With r2SCAN+rVV10, we obtain for a single W adatom on W(110) with In in a quarter of its top layer (remark: the adatom is metastable, as it's lower once it enters or rearranges the surface; the added element's arrangement is assumed) a shortest interatomic distance to W at the equilibrium adsorption site (lowest in energy) of 2.47 Å, a vertical distance above the outermost atom of the clean surface, at the minimum-energy site of 1.17 Å, a Bader charge at the lowest-energy site of -0.22 e and an abs(μ_spin) on the adatom (Hirshfeld, lowest site) of 0.00 Bohr magnetons.